LAK on r²SCAN geometries run on a-InGaZnO4 model prepared by cooling at 270 K/ps, H atom (of a hydroxyl; nearest O at 0.992 and 1.73 Å; its O has In at 2.18 Å (which has 6 O), In at 2.23 Å (6 O)) at interstitial H (charge -1; as a hydroxyl; nearest metals Zn at 2.6 Å, In at 2.6 Å, In at 2.7 Å, Ga at 3.0 Å and In at 3.4 Å) (remark: such values missed their lab check, which had only other elements; a learned potential made the glass; metals trap two of the electrons, and in HSE06 such forms are almost never as stable as charge +1) finished: ²H quadrupole coupling constant C_Q = 0.210 MHz, quadrupolar asymmetry = 0.12